DFT results

Formula & Symmetry & System & Method & Remark & Maximum zone-center phonon frequency (no LO-TO splitting) [1/cm] \\
\hline
InScNP & P3m1, no. 156 & under biaxial strain of +0.75% in the (0001) plane & DFT-PBE & without LO-TO splitting & 458 \\